BeCd2SSe2 (space group Imm2), on the lattice of BeZn2SSe2 by DFT-PBEsol -> mean nearest-neighbour (NN) spacing 2.275 Å, average distance from the Cd site to its 4 nearest neighbors 2.454 Å
hexagonal In2Pt3 (space group P6_3/mmc, No. 194), under +5.4% shear between [0001] and [11-20] by DFT-r2SCAN -> mean nearest-neighbour (NN) spacing 2.721 Å, shortest bond length from Pt to its first coordination sphere 2.685 Å, maximum distance from Pt to its first-shell neighbors 3.053 Å
alpha-ruthenocene (C10H10Ru), under +4.5% shear between [100] and [001] by HSE06+D3 -> mean nearest-neighbour (NN) spacing 1.131 Å, shortest bond length from Ru to its first coordination sphere 2.168 Å, maximum distance from Ru to its first-shell neighbors 2.179 Å
orthorhombic CuPPdSSe (space group Cmc2_1, No. 36), fixed PdCuAsSeS cell by DFT-r2SCAN -> mean nearest-neighbour (NN) spacing 2.280 Å, average distance from the P site to its 4 nearest neighbors 2.374 Å
trigonal Au2CoGa2 (space group P3m1, No. 156) by DFT-PBEsol -> mean nearest-neighbour (NN) spacing 2.469 Å, a-axis length 4.290 Å, c 5.089 Å, mean radius of the first coordination shell around the gallium site 2.728 Å
wurtzite MgTe, -4.5% [11-20] uniaxial strain, lateral dimensions fixed by DFT-HSE06 -> mean nearest-neighbour (NN) spacing 2.749 Å, shortest bond length from Te to its first coordination sphere 2.749 Å, maximum distance from Te to its first-shell neighbors 2.766 Å
orthorhombic Ta7W (space group Cmmm, No. 65), +2% [100] uniaxial strain, lateral dimensions fixed by DFT-r2SCAN -> mean nearest-neighbour (NN) spacing 2.843 Å, shortest bond length from W to its first coordination sphere 2.819 Å, maximum distance from W to its first-shell neighbors 2.819 Å
cubic CoFe7 (space group Fm-3m, No. 225), fixed CoCu7 cell by DFT-PBEsol -> mean nearest-neighbour (NN) spacing 2.510 Å, average distance from the Fe site to its 12 nearest neighbors 2.510 Å
rhombohedral CaO6Pb2Ru (space group R-3, No. 148), +4.5% [1-100] uniaxial strain, lateral dimensions fixed by DFT-r2SCAN -> mean nearest-neighbour (NN) spacing 2.083 Å, shortest bond length from O to its first coordination sphere 1.923 Å, maximum distance from O to its first-shell neighbors 1.956 Å
orthorhombic B6Nb5 (space group Cmmm, No. 65), +1% biaxial (001) strain at constant perpendicular cell length by DFT-r2SCAN -> mean nearest-neighbour (NN) spacing 2.113 Å, shortest bond length from Nb to its first coordination sphere 2.382 Å, maximum distance from Nb to its first-shell neighbors 2.609 Å
tetragonal AgAl3Ba2Cd4 (space group P-4m2, No. 115), fixed Ba2AgIn4Al3 cell by DFT-r2SCAN -> mean nearest-neighbour (NN) spacing 2.989 Å, mean radius of the first coordination shell around the cadmium site 2.827 Å
monoclinic Au3CuRe (space group C2/c, No. 15), biaxial ε_∥ = -3%, (100) plane by DFT-PBEsol -> mean nearest-neighbour (NN) spacing 2.674 Å
tetragonal Al5Cu3Pt2 (space group P4/mmm, No. 123), +3.6% [110] uniaxial strain, lateral dimensions fixed by DFT-r2SCAN -> mean nearest-neighbour (NN) spacing 2.596 Å, shortest bond length from Al to its first coordination sphere 2.577 Å, maximum distance from Al to its first-shell neighbors 3.146 Å
B-O5Ta2, +1.5% biaxial (001) strain at constant perpendicular cell length by DFT-HSE06 -> mean nearest-neighbour (NN) spacing 1.898 Å, shortest bond length from O to its first coordination sphere 1.837 Å, maximum distance from O to its first-shell neighbors 2.160 Å
SnSi4 (space group Imm2), on the lattice of GeSi4 by DFT-r2SCAN -> mean nearest-neighbour (NN) spacing 2.327 Å, average distance from the Sn site to its 4 nearest neighbors 2.495 Å
tetragonal Cu2MnRh5 (space group I4/mmm, No. 139), +1.6% biaxial (100) strain at constant perpendicular cell length by DFT-r2SCAN -> mean nearest-neighbour (NN) spacing 2.652 Å, shortest bond length from Rh to its first coordination sphere 2.643 Å, maximum distance from Rh to its first-shell neighbors 2.708 Å
tetragonal AgFe2Se2 (space group I4/mmm, No. 139), fixed Fe2TlSe2 cell by DFT-PBEsol -> mean nearest-neighbour (NN) spacing 2.631 Å, average distance from the Ag site to its 12 nearest neighbors 3.394 Å
monoclinic IrMo8Nb4Rh3 (space group Cm, No. 8), +3% biaxial (001) strain at constant perpendicular cell length by DFT-r2SCAN -> mean nearest-neighbour (NN) spacing 2.610 Å, shortest bond length from Mo to its first coordination sphere 2.517 Å, maximum distance from Mo to its first-shell neighbors 3.328 Å
MnAsS4 (space group C2/m), spins 120° spiral by rev-vdW-DF2 -> mean nearest-neighbour (NN) spacing 2.328 Å
reidite (O4SiZr), +1.5% biaxial (110) strain at constant perpendicular cell length by DFT-HSE06 -> mean nearest-neighbour (NN) spacing 1.738 Å, shortest bond length from O to its first coordination sphere 1.656 Å, maximum distance from O to its first-shell neighbors 1.660 Å
Pt2Co3Ni2Al7 (space group P2/m), +4.5% shear strain between [010] and [100] by DFT-PBEsol -> mean nearest-neighbour (NN) spacing 2.445 Å, shortest bond length from Pt to its first coordination sphere 2.554 Å, maximum distance from Pt to its first-shell neighbors 2.940 Å
Cu2ZnGeS4 (space group Ama2), on the lattice of Cu2ZnSnS4 by DFT-r2SCAN -> mean nearest-neighbour (NN) spacing 2.287 Å, average distance from the Ge site to its 4 nearest neighbors 2.343 Å
monoclinic GaIn2Se2Te (space group Cm, No. 8), -3% [100] uniaxial strain, lateral dimensions fixed by HSE06+D3 -> mean nearest-neighbour (NN) spacing 2.606 Å, shortest bond length from Te to its first coordination sphere 2.627 Å, maximum distance from Te to its first-shell neighbors 2.791 Å
Nb3C4 (space group Immm), on the lattice of Nb3B4 by DFT-r2SCAN -> mean nearest-neighbour (NN) spacing 1.931 Å, mean radius of the first coordination shell around the carbon site 2.094 Å